Computed values

* solid In(C8H18PS2)3 (C8H18PS2 has SMILES CC(C)CP(=S)([S-])CC(C)C), R-3 phase, molecular solid, 2 formula units in each primitive cell: PBE0-D4//rev-vdW-DF2 (remark: the same calculation in rev-vdW-DF2 missed its lab check on differences between like compounds; melting and decomposition are ignored; this method overstates metal-organics' vapor pressures, on average over tenfold) decimal logarithm of the saturated vapour pressure in Pa at 25 °C -10.8, decimal logarithm of the saturated vapour pressure in Pa at 275 °C 3.1, decimal logarithm of the saturated vapour pressure in Pa at 325 °C 4.5, decimal logarithm of the saturated vapour pressure in Pa at 375 °C 5.6, solid–vapour equilibrium temperature at 1 Torr 517 K
* amorphous In-Ga oxide (In:Ga = 2:1), O atom (bonded to 3 In; 1.84 Å from the defect) at interstitial H (charge +1; as a hydroxyl; nearest metals In at 2.5 Å, In at 2.6 Å, In at 2.7 Å, In at 2.7 Å and Ga at 3.2 Å): r2SCAN meta-GGA (remark: such values missed their lab check; a learned potential made the glass) C_Q (e²qQ/h) of ¹⁷O 4.28 MHz, η (EFG) 0.54
* HCO adsorbed on a (321) molybdenum surface already carrying 1.8 acetylacetonate groups per square nanometer, 1.67 nm² cell, acac: acetylacetonate: RPBE//rev-vdW-DF2 (remark: the same calculation in rev-vdW-DF2 missed its lab check on clean surfaces; the layer has a lower arrangement that the search missed) formation energy w.r.t. CH4(g) + H2O(g) + H2(g) 1.02 eV
* otherwise H-covered 3C-SiC(001)-2×1, reaction CH3* → CH2* + H* (decomposition of an adsorbed fragment; the group's H moves to a surface Si atom that is bonded to its site) at the two atoms of one dimer (Si-CH3 and bare Si), 1.52 nm² cell: rev-vdW-DF2//r2SCAN+rVV10 (remark: not checked against measurements) reaction energy (ΔE_rxn) 0.63 eV
* otherwise H-covered C(001)-2×1 (diamond), reaction C2H4(g) → C2H4* (addition to dangling bonds; one C atom bonds to each site) at the two atoms of one dimer (bare C and bare C), periodic surface cell, 1.01 nm²: ωB97M-V//r2SCAN+rVV10 (remark: not checked against measurements) E_ads before reaction (negative = bound) -0.25 eV, reaction energy relative to the separated reactants -3.33 eV
* InSb (F-43m) with Bi on 3.12% of the Sb sites (4.5×10²⁰ cm⁻³), periodic array of neutral dopants, at the undoped r2SCAN+rVV10 lattice, no spin-orbit coupling: HSE06 on r2SCAN geometries (remark: not checked against measurements) number of free carriers per dopant atom in the host bands 0.00, calculated bandgap of the undoped material 0.317 eV, calculated energy gap between the highest occupied and lowest unoccupied bands of the doped cell on the k-point mesh 0.274 eV
* gaseous Pt(CO)2(NMe3), name: dicarbonyl(trimethylamine)platinum: binary-encounter-Bethe (BEB) theory on Hartree-Fock orbitals with an ωB97M-V threshold (remark: not checked against measurements) σ_max (total electron-impact ionization) 21.6 Å², electron energy at which the ionization cross section peaks 82 eV
* gaseous LaCl2(OMe), name: dichloro(methoxo)lanthanum: G0W0@ωB97X-D3(BJ)//ωB97X-D3(BJ) (remark: not checked against measurements) negative of the energy of occupied level 13 relative to vacuum, counted from the highest, degenerate levels grouped 26.8 eV, negative of the energy of occupied level 14 relative to vacuum, counted from the highest, degenerate levels grouped 26.9 eV, negative of the energy of occupied level 15 relative to vacuum, counted from the highest, degenerate levels grouped 30.6 eV
* gaseous RuMe, name: methylruthenium: binary-encounter-Bethe (BEB) theory on G0W0 levels//ωB97X-D3(BJ) (remark: not checked against measurements) total ionisation cross section σ_ion for 8 eV electrons 0.217 Å², total ionisation cross section σ_ion for 10 eV electrons 1.09 Å², total ionisation cross section σ_ion for 12 eV electrons 2.27 Å², total ionisation cross section σ_ion for 15 eV electrons 4.07 Å², total ionisation cross section σ_ion for 20 eV electrons 6.58 Å², total ionisation cross section σ_ion for 30 eV electrons 9.53 Å²
* initially pristine α-Al2O3(0001) with HBr adsorbed at 7.3 nm⁻², removal of one surface atom as AlBr3(g), 1.37 nm^2 surface supercell: RPBE//r2SCAN+rVV10 (remark: not checked against measurements; a rebuilt layer, which a real surface needn't reach; an upper bound) energy of removal at the most favourable site found, using surface ligands where any are needed -0.11 eV
* hydroxylated MgO(111) with 9.8 of its 13.1 bridging OH groups per nm² replaced by Cl, 0.92 nm^2 surface supercell: r2SCAN+rVV10 (remark: a rebuilt layer, which a real surface needn't reach) Bader charge state (average net charge) of newly added Cl attached to 2 Mg -0.86 e, average Cl–Mg bond length of added Cl bonded to 2 Mg 2.366 Å
* NH2* + O* → NH* + OH* on the Si-terminated (021) surface of ZrSi2, indexed with axes c < a < b: rev-vdW-DF2 r(N···H) of the scissile bond in the transition structure 1.50 Å, length of the forming H-O bond in the transition state 1.14 Å, TS imaginary mode frequency with a frozen slab (absolute value) 629 cm^-1, Bader charge on the adsorbate in the transition state (net) -2.13 e, zero-point energy contribution to the forward activation barrier -0.13 eV